Within MACE-MPA-0 (machine-learned potential), MgHg3S2Se2 (R3m, rhombohedral) is found to have a Hill-averaged shear modulus GH of 14.72 GPa, a Hill-averaged Young's modulus of 39.77 GPa, an elastic tensor component C11 of 66.75 GPa, an elastic tensor component C12 of 37.31 GPa, an elastic tensor component C13 of 29.13 GPa and an elastic tensor component C33 of 74.88 GPa.